Computed values

formula & case & method & min. nonbonded d(N···S), N in adsorbate, S in surface [Å] & largest change in N-N bond length on adsorption [Å] \\
\hline
N2 adsorbed on a free monolayer of MoS2, with one top S in 16 missing & coverage 0.72 per nm², intact & r2SCAN+rVV10 & 3.66 & 0.001 \\